Simulation summary

Calculations on Br on Te's site in Mg3CdTe4 (space group P-43m) (an ordered alloy) with HSE (remark: this charge state isn't settled) yield a distance between Br and its nearest neighbor Mg in the -1 charge state of 2.57 angstrom and an off-center distance of the Br dopant, charge state -1 of 0.87 angstrom.